Simulation summary

clean wurtzite ZnO(10-10), surface O atom (bonded to 2 Zn, and to Mo of the adsorbate; 0.1 Å above the adsorbate-free surface's top heavy atom; one of 2 alike) beside reacted MoO2Cl2 (split into ClMoO2 (on O and Zn) and Cl (on Zn)), at a coverage of 0.75/nm²
functional: r2SCAN+rVV10
remark: other products may be lower
shortest bond length O-Zn: 1.98 Å
longest bond length O-Zn: 1.99 Å
bond length O-Mo (to the adsorbate): 1.94 Å